{"formula": "Li4NiOsO6", "sg": "C2", "xc": "r2SCAN+U", "largest spin moment within a sphere [μB]": 1.62}